Simulation summary

rev-vdW-DF2 predicts that the reaction Ir(MeCp)(cod)* → Ir(cyclo[CCH2CH2CHCHCH2CH2CH])(MeCp)* + H* on Ir(111) precovered with 5.0 O per nm² (1.61 nm² cell, cod: 1,5-cyclooctadiene) (remark: this method puts whole depositions too far uphill; an adsorbate's ring lies on the surface, and has nearly left its metal) has a reaction energy (each species adsorbed separately) of -1.67 eV.